Formula & Space group & Case & Method & Remark & Result & experimental value \\
\hline
CaSn$_{4}$Te$_{5}$ & #166 & - & optB86b-vdW & - & theoretical density 5.93 g/cm³; energy relative to the most stable decomposition products 23 meV/atom & - \\
calcium tellurite & #4 & - & HSE06 & - & theoretical band gap E$_{g}$ 4.1 eV & - \\
CaPd$_{3}$Au$_{2}$ & #191 & - & r2SCAN & - & theoretical density 11.00 g/cm³; energy relative to the most stable decomposition products -5 meV/atom; cohesive energy E$_{c}$ 4.02 eV/atom; total DOS at the Fermi energy 0.45 per eV per atom & - \\
Sc35FeSb18P18 & P3m1 & - & r2SCAN & - & enthalpy of formation -1.3 eV/atom & - \\
PtHfTe$_{4}$(013) surface & #31 & - & r2SCAN+D4 & perhaps lowered by a distortion & surface energy γ 0.3 J m⁻² & - \\
Cd$_{2}$OS & #122 & vanadium incorporated on the cadmium sublattice & the study of a defect in HSE06 (with r2SCAN's lattice and size correction) & - & deepest defect transition level measured from the nearer of the VBM and CBM (HSE06) 0.38 eV & - \\
BT2 & #5 & - & r2SCAN & - & theoretical density 5.09 g/cm³; energy relative to the most stable decomposition products 5 meV/atom; cohesive energy E$_{c}$ 6.59 eV/atom & density = 5.2 g/cm³ (monoclinic, single crystal) \\
TlCuHfSe$_{3}$ & #63 & - & r2SCAN+rVV10 & - & theoretical density 8.15 g/cm³; energy relative to the most stable decomposition products -16 meV/atom; cohesive energy E$_{c}$ 4.54 eV/atom & - \\